First-principles data

hexagonal gold cyanide (P6mm) by rev-vdW-DF2 => lowest optical phonon at the zone centre (negative if imaginary) 224.8 cm⁻¹, mean lattice thermal conductivity at 300 K 26.13 W/(m K), lattice thermal conductivity across the c axis at 300 K 0.874 W/(m K), lattice thermal conductivity along the c axis at 300 K 76.64 W/(m K), mean lattice thermal conductivity at 300 K with a single isotope of each element 26.16 W/(m K)